{"compound": "In2GaAl3P6", "space_group": "Pm", "system": "neutral Al vacancy (site 1 of 3), 24-atom cell", "method": "r²SCAN", "remark": "doubtful: the moment doesn't fit the electron count, so bands are partly filled on this k-mesh", "net magnetic moment of the simulation cell (spin only) [μ_B]": 1.158, "largest local spin magnetic moment μ_spin [μ_B]": 0.413}
{"compound": "La6AuIn2", "space_group": "P-62m", "method": "HISS", "volume per atom [Å³ per atom]": 33.2}
{"compound": "Cs3Li2Br5", "space_group": "Cm", "system": "Se_{Br} center (3-fold site), 1 in 15", "method": "WC", "net magnetic moment of the simulation cell (spin only) [μ_B]": 1, "largest local spin magnetic moment μ_spin [μ_B]": 0.716}
{"compound": "La3NTe3", "space_group": "C2/m", "system": "P_{N} center, 1 in 4", "method": "HSE", "remark": "doubtful: it includes the strain energy of another functional's geometry", "substitution energy E_sub [eV]": 1.94}
{"compound": "NiCuAl2", "space_group": "Fm-3m", "system": "(110) surface, 4.1 Å film", "method": "r2SCAN+rVV10", "mean density of states in a window of roughly ±0.2 eV centred on EF [states/eV per atom]": 0.323}
{"compound": "MgSnBi2 (110)", "space_group": "I-42d", "system": "7.1 Å film", "method": "HSEsol", "theoretical Eg^dir [eV]": 0.656}
{"compound": "Pb4SnS5 (110)", "space_group": "C2/m", "system": "7.8 Å film", "method": "r2SCAN+rVV10+SOC", "EA [eV]": 3.75}
{"compound": "HfNb2MoC4 (010)", "space_group": "C2/m", "system": "4.7 Å film", "method": "GGA-PBEsol", "mean density of states in a window of roughly ±0.2 eV centred on EF [states/eV per atom]": 0.600}
{"compound": "Hf2Sn2S5Se3", "space_group": "P3m1", "system": "Al substituting for Sn (next to 3 S and 3 Se), 1 in 6", "method": "optB88-vdW", "remark": "doubtful", "net magnetic moment of the simulation cell (spin only) [μ_B]": 0.159, "largest local spin magnetic moment μ_spin [μ_B]": 0.029}
{"compound": "Sc6Sn2N", "space_group": "Fm-3m", "system": "(111) surface, 5.1 Å film", "method": "LDA", "E_vac − EF [eV]": 4.02}
{"compound": "Co3Ni7", "space_group": "C2/m", "system": "V_{Ni}^{0} center (site 4 of 4), 30-atom cell", "method": "r²SCAN", "mean density of states in a window of roughly ±0.4 eV centred on EF [states/eV per atom]": 0.977, "near-EF spin polarization [%]": -70.89, "net magnetic moment of the simulation cell (spin only) [μ_B]": 31.97, "largest local spin magnetic moment μ_spin [μ_B]": 2.103}
{"compound": "LaSbP2", "space_group": "Cm", "system": "Ba substituting for La, 25% Ba", "method": "r2SCAN+D3(BJ)", "theoretical E_gap (HOMO-LUMO) [eV]": 0.000}
{"compound": "NbMo2Si6", "space_group": "C222", "method": "AM05", "mean density of states in a window of roughly ±0.4 eV centred on EF [states/eV per atom]": 0.271}
{"compound": "BaPtZn3", "space_group": "Cmc21", "method": "r²SCAN", "mean density of states in a window of roughly ±0.2 eV centred on EF [states/eV per atom]": 0.503}
{"compound": "Ca3Mg2In2", "space_group": "Immm", "method": "HSE", "mean density of states in a window of roughly ±0.2 eV centred on EF [states/eV per atom]": 0.353}
{"compound": "Ta8Ag", "space_group": "C2/m", "method": "r²SCAN", "cell parameter a [angstrom]": 10.29, "b lattice parameter [angstrom]": 9.689, "cell length c [angstrom]": 3.437, "density ρ [g cm⁻³]": 15.99, "average nearest-neighbor distance [angstrom]": 2.835, "mean interatomic distance between silver and its 14 nearest neighbouring atoms [angstrom]": 3.062}
{"compound": "C14 Be2W", "space_group": "P63/mmc", "method": "revTPSS", "mean density of states in a window of roughly ±0.4 eV centred on EF [states/eV per atom]": 0.246}
{"compound": "IrSbTe", "space_group": "P213", "system": "Si_{Sb} center, 1 in 8", "method": "HSE", "remark": "doubtful: it includes the strain energy of another functional's geometry", "substitution energy E_sub [eV]": 1.23}
{"compound": "TaMo3", "space_group": "P4/nmm", "system": "W_{Ta} center, 1 in 8", "method": "r²SCAN", "cell parameter a [angstrom]": 3.174, "cell length c [angstrom]": 12.78, "mean dopant–neighbour distance over the 8 closest atoms [angstrom]": 2.765, "atomic volume change ΔΩ/Ω0 [%]": -0.376}
{"compound": "In2GaAlO6", "space_group": "P1", "system": "V_{In}^{0} center (4-fold site), 30-atom cell", "method": "r²SCAN", "mean outward relaxation of the nearest neighbours around the defect [angstrom]": -0.112, "maximum displacement of a host atom from its unrelaxed position [angstrom]": 0.384}
{"compound": "Ag2Ga2Se3Po", "space_group": "C2", "system": "V_{Po}^{0} center, 32-atom cell", "method": "B1WC", "theoretical largest spacing between adjacent energy levels near the Fermi level [eV]": 1.427, "theoretical E_gap (HOMO-LUMO) [eV]": 1.427}
{"compound": "MgIr2Sn2", "space_group": "Pmmn", "system": "V_{Ir}^{0} center (8-fold site), 30-atom cell, from the pure elements", "method": "r2SCAN+SOC", "remark": "doubtful: it includes the strain energy of another functional's geometry", "formation enthalpy [eV]": 0.96}
{"compound": "MgAg3Ga3", "system": "(10-11) slab, about 13 Å thick (on the ordered crystal's own axes)", "method": "r²SCAN", "theoretical energy gap [eV]": 0.00}
{"compound": "Sc2ZrGaN", "space_group": "P4/mmm", "system": "Sc_{i}^{0} center, 40-atom cell", "method": "HSE", "mean density of states in a window of roughly ±0.4 eV centred on EF [states/eV per atom]": 0.439}